First-principles data

With r²SCAN+U, we obtain for Cs₆FeMo₂O₁₀ in P1 a total magnetic moment per atom of 0.00 μB/atom.
With r²SCAN+rVV10, we obtain for FeUN₂Br₂ in Cmcm (remark: the magnetic order is undecided) a total magnetic moment per atom of 0.00 μB/atom.
Calculations on CsK3Se2 in P-3m1 with r2SCAN yield a total magnetic moment per atom of 0.00 μB/atom.
Calculations on YAg₂Si₂ in I4/mmm with r2SCAN yield a total magnetic moment per atom of 0.00 μB/atom.
With HSEsol, we obtain for Sr₃SbBr₃ in Pm3̄m a total magnetic moment per atom of 0.00 μB/atom.
Calculations on Y₂MgGe₂ in P4/mbm with PBE yield a total magnetic moment per atom of 0.00 μB/atom.
With r2SCAN, we obtain for TaCoGe in P4/nmm a total magnetic moment per atom of 0.00 μB/atom.
With r2SCAN, we obtain for YB₂C₂ in I4/mcm a total magnetic moment per atom of 0.00 μB/atom.
With r2SCAN, we obtain for MgPd₂Ga in Fm3̄m a total magnetic moment per atom of 0.00 μB/atom.
With r2SCAN, we obtain for RbScSiO₄ in I4̄ a total magnetic moment per atom of 0.00 μB/atom.
With HSE06, we obtain for KBi₂FeO₆ in R3 a total magnetic moment per atom of 0.00 μB/atom.
With r2SCAN, we obtain for BiAlF₆ in R3̄ a total magnetic moment per atom of 0.00 μB/atom.
With r2SCAN, we obtain for Ti₂FeIr₄Zn in P4/mmm a total magnetic moment per atom of 0.56 μB/atom.
Calculations on RbNiBr₃ in Pm3̄m with r²SCAN+rVV10 yield a total magnetic moment per atom of 0.00 μB/atom.
Calculations on ZnMn2O3 in Imm2 with r2SCAN yield a total magnetic moment per atom of 0.00 μB/atom.
Calculations on V₂TcSi in F4̄3m with r2SCAN yield a total magnetic moment per atom of 0.58 μB/atom.
Calculations on AlH3 in Fd-3m with r2SCAN yield a total magnetic moment per atom of 0.00 μB/atom.
Calculations on beta-AuSe with r²SCAN+rVV10 yield a total magnetic moment per atom of 0.00 μB/atom.
Calculations on LiNb2Se4 in P-3m1 with r²SCAN+rVV10 yield a total magnetic moment per atom of 0.00 μB/atom.
Calculations on Al2ClF5 in Cmcm with r²SCAN+rVV10 yield a total magnetic moment per atom of 0.00 μB/atom.
With r2SCAN, we obtain for LaCuO3 in Pm-3m a total magnetic moment per atom of 0.00 μB/atom.
Calculations on CaMnCuGe₂ in I4̄m2 with PBE yield a total magnetic moment per atom of 0.00 μB/atom.
With r2SCAN, we obtain for MgBe₂H₆ in F222 a total magnetic moment per atom of 0.00 μB/atom.
Calculations on SrHgSiS₄ in I4̄ with r2SCAN yield a total magnetic moment per atom of 0.00 μB/atom.